DFT results

compound	space group	case	functional	remark	result
monoclinic ZrO2	P21/c	S on O's site, on the O site with 3 Zr neighbours at a mean 2.09 Å, net spin 1 μB at charge +3 and 0 μB at charge +2, in a metastable form at charge +2	HISS	it has rearranged away from the named sites; one charge is never the lowest (negative U); such values missed their lab check	Eem for electron capture at q = +3 (vertical, if radiative) 3.46 eV; vertical defect-to-conduction-band transition energy, initial charge +2 5.77 eV
4H-SiC	-	arsenic-vacancy pair (As(Si)–V(C)), hk pair with h on the Si sublattice and k on the C sublattice, net magnetic moment 1 μB when the charge is 0 and 0 μB when it is -1	DD-r2SCAN	such values missed their lab check	Eem for electron capture at q = 0 (vertical, if radiative) 0.33 eV; vertical defect-to-conduction-band transition energy, initial charge -1 1.48 eV; photon energy of vertical emission on hole capture at charge -1, if radiative 2.02 eV; vertical photoionisation energy for hole release from charge state 0 3.17 eV
α-quartz SiO₂	P3₂21	carbon-on-oxygen substitution (C(O)), total magnetization (μB): 1 for q = +1, 2 for q = 0, metastable minimum for q = +1	hybrid DFT (HSE06)	one charge is never the lowest (negative U); such energies were too low in their lab check	Eem for electron capture at q = +1 (vertical, if radiative) 5.15 eV; vertical defect-to-conduction-band transition energy, initial charge 0 7.49 eV; photon energy of vertical emission on hole capture at charge 0, if radiative 0.33 eV; vertical photoionisation energy for hole release from charge state +1 2.67 eV
monoclinic HfO₂	P2₁/c	interstitial nitrogen atom (Nᵢ), net magnetization 1 μB (q = +2), 0 μB (q = +1)	hybrid DFT (HSE06)	such energies were too low in their lab check	Eem for electron capture at q = +2 (vertical, if radiative) 1.64 eV; vertical defect-to-conduction-band transition energy, initial charge +1 5.52 eV
β-Si₃N₄	-	interstitial platinum atom (Ptᵢ), net magnetization 1 μB (q = +1), 0 μB (q = 0)	DFT (r2SCAN)	such energies were too low in their lab check	Eem for electron capture at q = +1 (vertical, if radiative) 2.38 eV; vertical defect-to-conduction-band transition energy, initial charge 0 4.76 eV; photon energy of vertical emission on hole capture at charge 0, if radiative 0.23 eV; vertical photoionisation energy for hole release from charge state +1 2.61 eV
GaN	-	manganese-vacancy pair (Mn(Ga)–V(Ga)), net magnetization 2 μB (q = -1), 3 μB (q = -2)	DD-r2SCAN	the spin is unsure; may be a broken-symmetry spin state; such values missed their lab check	Eem for electron capture at q = -1 (vertical, if radiative) 0.91 eV; vertical defect-to-conduction-band transition energy, initial charge -2 2.17 eV; photon energy of vertical emission on hole capture at charge -2, if radiative 1.52 eV; vertical photoionisation energy for hole release from charge state -1 2.78 eV
zincblende SiGe	F4̄3m	nitrogen-on-silicon substitution (N(Si)), ordered compound, not a random alloy, M_tot(q = +1) = 0 μB, M_tot(q = 0) = 1 μB	DD-r2SCAN	such values missed their lab check	Eem for electron capture at q = +1 (vertical, if radiative) 0.61 eV; vertical defect-to-conduction-band transition energy, initial charge 0 0.69 eV; photon energy of vertical emission on hole capture at charge 0, if radiative 0.41 eV; vertical photoionisation energy for hole release from charge state +1 0.49 eV
cubic diamond (C)	-	substitutional nickel atom (Ni(C)), net magnetization 0 μB (q = +2), 1 μB (q = +1)	DD-r2SCAN	such values missed their lab check	Eem for electron capture at q = +2 (vertical, if radiative) 5.00 eV; vertical defect-to-conduction-band transition energy, initial charge +1 5.49 eV; photon energy of vertical emission on hole capture at charge +1, if radiative 0.10 eV; vertical photoionisation energy for hole release from charge state +2 0.59 eV